a-Ge-S-P (35 at.% S and 15 at.% P, balance Ge) was studied in r2SCAN with HSE06's shift (remark: a learned potential made the glass; this method failed a lab check: Tauc gap, between like materials), where its calculated Tauc gap equals 0.532 eV. Co-B-Fe metallic glass (30 at.% B and 15 at.% Fe, balance Co) was studied in r2SCAN (remark: a learned potential made the glass), where its density equals 7.860 g/cm³, its mean coordination equals 11.9, its mean bond length equals 2.362 Å and its formation energy equals -0.0187 eV/atom. Within r2SCAN+D3, a-S-As-Ge-Ga (24 at.% As, 11.5 at.% Ge and 10 at.% Ga, balance S) (remark: a learned potential made the glass) is found to have a formation energy of -0.257 eV/atom. amorphous Ti61Bi29W10 oxide was studied in r2SCAN with HSE06's shift (remark: a learned potential made the glass), where its calculated Tauc gap equals 3.65 eV and its refractive index at 633 nm equals 2.395. Within r2SCAN+rVV10, a-C-B (34 at.% B, balance C, 2.777 g/cc) (remark: a learned potential made the glass) is found to have a Young's modulus of 464 GPa, a mean coordination of 3.99, a mean bond length of 1.589 Å, a formation energy of 0.474 eV/atom and a pressure of 8.8 GPa. Within r2SCAN+rVV10, a-SiAlBON (22.6 at.% Si, 12.3 at.% Al, 6.2 at.% B, 31.3 at.% O and 27.7 at.% N) (remark: a learned potential made the glass) is found to have a density of 2.704 g/cm³, a Young's modulus of 148 GPa, a mean coordination of the cations of 3.90, a mean bond length of 1.705 Å and a formation energy of -2.00 eV/atom. a-Si$_{0.259}$C$_{0.397}$N$_{0.345}$:H (42 at.% H, 2.469 g/cc) was studied in r2SCAN+rVV10 (remark: a learned potential made the glass), where its Young's modulus equals 184 GPa, its mean coordination equals 3.60, its mean bond length equals 1.670 Å, its formation energy equals -0.339 eV/atom and its pressure equals 13 GPa. Within r2SCAN+rVV10, amorphous silicon calcium boron aluminum oxide (Si$_{0.51}$Ca$_{0.22}$B$_{0.14}$Al$_{0.13}$O$_{1.645}$) (remark: a learned potential made the glass) is found to have a density of 2.464 g/cm³, a Young's modulus of 64.1 GPa, a mean coordination of the cations of 4.30, a mean bond length of 1.845 Å and a formation energy of -3.05 eV/atom.